First-principles data

Q: What does r2SCAN give for the (100) surface of CaCu16Cd7Si8S32 (Cm)?
A: The surface energy is 0.24 J/m2.

Q: What does r2SCAN give for orthorhombic RbCdHfF$_7$ (Cmcm)?
A: The energy of formation is -3.45 eV/atom.

Q: What does r2SCAN give for a (10$\bar{1}$2)-oriented hexagonal ScCrC$_2$ surface (P6$_3$/mmc)?
A: The surface energy is 2.07 J/m2.

Task: estimate the r2SCAN result for tetragonal Fe$_8$Ni (I4/mmm).
Answer: largest atomic moment 2.89 μB, magnetisation 2.48 T, size of the spin polarisation at Fermi level 38 % and lead of parallel spins over the best other order 240 meV per magnetic atom

Q: What does r2SCAN give for the (310) surface of Y5Mo2O12 (C2/m)?
A: The surface energy is 1.47 J/m2.

Q: What does r2SCAN give for the $\mathrm{V_{O}}^{0}$ defect in monoclinic Ba$_2$CaUO$_6$ (P2$_1$/c)?
A: The change of the net moment by a vacancy is 2 μB.

Q: What does r2SCAN give for Heusler Ni$_2$MnSn?
A: The density is 8.85 g/cm³, the energy above competing phases is 14 meV/atom, the cohesive energy is 4.16 eV/atom and the states at Fermi level is 0.50 per eV per atom.

Q: What does r2SCAN give for a (11$\bar{2}$0)-oriented hexagonal Hf$_6$RuPb$_2$ surface (P$\bar{6}$2m)?
A: The surface energy is 1.49 J/m2.

Task: estimate the DD-RSH-CAM with spin-orbit coupling result for monoclinic MgSb$_2$Se$_4$ (C2/m).
Answer: calculated excess of the least direct gap over the band gap by DD-RSH-CAM 0.10 eV

Task: estimate the r2SCAN result for the $\mathrm{B_{i}}$ defect in rhombohedral ordered Cd$_{0.8}$Zn$_{0.2}$O (R3m) (remark: may include the filling of a band).
Answer: binding energy of one added B atom 2.24 eV

Task: estimate the r²SCAN+rVV10 result for the (001) surface of AsSe2 (C2/m).
Answer: surface energy 0.19 J/m2

Q: What does r2SCAN give for cubic Fe$_{13}$Ga$_3$ (Pm$\bar{3}$m)?
A: The energy of formation is -0.08 eV/atom.